* orthorhombic BaPdAl2O5 (Cmcm): r2SCAN meta-GGA formation energy -2.63 eV/atom
* triclinic HoCCl6 (P-1): r²SCAN+rVV10 formation energy -1.48 eV/atom
* AgTaSb2S6 (P21/c): r²SCAN+rVV10 formation energy -0.48 eV/atom
* hexagonal Cr8IrC7 (P-6m2): DFT (PBEsol) formation energy -0.15 eV/atom
* monoclinic Ti2WO6 (P2/m): r²SCAN+U formation energy -2.85 eV/atom
* hexagonal VBN2 (P63mc): r2SCAN meta-GGA formation energy -0.94 eV/atom
* bertrandite Be4Si2O7(OH)2: r2SCAN meta-GGA formation energy -2.67 eV/atom
* triclinic MnV11N6H2 (P1): DFT (PBEsol) formation energy -0.97 eV/atom